First-principles data

Task: estimate the r2SCAN result for ThPtSn in F-43m, cubic (temperature: 600, carriers: holes, doping: 19).
Answer: ratio of the best axis's peak power factor with holes at 600 K by AMSET to the worst axis's at that doping 1.0, peak figure of merit with holes at 600 K for an assumed lattice 3.08, holes' deformation potential 1.6 eV, electronic permittivity, as AMSET was given it 21.9, static permittivity, as AMSET was given it 24.4 and polar phonon's effective energy 15 meV

Task: estimate the r2SCAN result for Ga2SiS in I-42d (temperature: 600, carriers: holes, doping: 19).
Answer: ratio of the best axis's peak power factor with holes at 600 K by AMSET to the worst axis's at that doping 1.1, peak figure of merit with holes at 600 K for an assumed lattice 1.57, holes' deformation potential 1.2 eV, electronic permittivity, as AMSET was given it 10.2, static permittivity, as AMSET was given it 13.9 and polar phonon's effective energy 36 meV

Task: estimate the AMSET without the carriers' screening of phonons (r2SCAN's bands fitted to HSE06's, with spin-orbit coupling) result for Al₂BiAs in I-42d, tetragonal.
Answer: ratio of the best axis's peak power factor with holes at 600 K by AMSET to the worst axis's at that doping 1.1, peak power factor with holes at 600 K by AMSET along the best axis 30.7 μW/(cm K²), conductivity with 10¹⁹ holes per cm³ at 600 K by AMSET 97 S/cm and mobility with 10¹⁹ holes per cm³ at 600 K by AMSET 61 cm²/(V s)

Q: What does r2SCAN give for Sr₃Ir(CN)₃ in P6₃/m, hexagonal (temperature: 600, carriers: holes, doping: 19)?
A: The ratio of the best axis's peak power factor with holes at 600 K by AMSET to the worst axis's at that doping is 1.1, the peak figure of merit with holes at 600 K for an assumed lattice is 0.11, the holes' deformation potential is 2.1 eV, the electronic permittivity, as AMSET was given it is 5.1, the static permittivity, as AMSET was given it is 11.5 and the polar phonon's effective energy is 32 meV.